Simulation summary

Within r²SCAN+rVV10, a single S adatom on Cu(111) is found to have a nearest-neighbour distance to Cu at the saddle point for the most facile hop of 2.16 Å, a z_TS − z_top(clean) for the lowest-barrier hop of 1.62 Å, a net Bader charge at the saddle point of the lowest-energy hopping path of -0.65 e and an absolute value of the Hirshfeld-projected spin moment on the adatom, easiest-hop TS of 0.00 Bohr magnetons.